Calculated properties

| Formula | Symmetry | System | Method | Remark | Result |
|---|---|---|---|---|---|
| Ti6CSe2 | C2/m | biaxially strained by -2.4% in the (001) plane | rMS-RPBEl | - | density of states within about 0.2 eV of the Fermi energy 0.618 states/eV per atom |
| ZrTiSi | P4/nmm | - | DFT-HSE06 | - | density of states within about 0.2 eV of the Fermi energy 0.559 states/eV per atom |
| MnFe3Co2Pt4 | Pmm2 | - | DFT-PBEsol | doubtful | density of states within about 0.2 eV of the Fermi energy 1.058 states/eV per atom; DOS spin polarization near E_F -44.23 %; maximum atom-resolved spin moment 2.882 μB |
| Hf2Ni3CuGa2 | P3m1 | - | DFT-r2SCAN | - | density of states within about 0.2 eV of the Fermi energy 0.368 states/eV per atom |
| ScSbRu2O6 | C2/m | - | DFT-r2SCAN | - | density of states within about 0.2 eV of the Fermi energy 0.557 states/eV per atom |
| V5Mo2 | I4/mmm | - | DFT-HSE06 | - | density of states within about 0.2 eV of the Fermi energy 0.935 states/eV per atom |
| SbPSe | P4/nmm | - | DFT (LDA) | - | density of states within about 0.2 eV of the Fermi energy 0.449 states/eV per atom |
| MoTlCl6 | Fm-3m | - | DFT-PBEsol | - | density of states within about 0.2 eV of the Fermi energy 0.949 states/eV per atom; DOS spin polarization near E_F 99.80 %; maximum atom-resolved spin moment 0.779 μB |
| Ti2MoNi | Fm-3m | - | DFT-HSE06 | - | density of states within about 0.2 eV of the Fermi energy 0.318 states/eV per atom; Fermi-surface average of v_F 5.322 10⁵ m/s |
| WP2 | Cmc21 | [001], [100] shear strain component = +6.75% | HSEsol | - | density of states within about 0.2 eV of the Fermi energy 0.121 states/eV per atom |
| HgSnAs2 | Cm | - | DFT-HSE06 | - | density of states within about 0.2 eV of the Fermi energy 0.118 states/eV per atom |
| BaAgSi6 | P4/mmm | with the lattice vectors of BaAgGa6 | SOGGA11 | - | density of states within about 0.2 eV of the Fermi energy 0.472 states/eV per atom |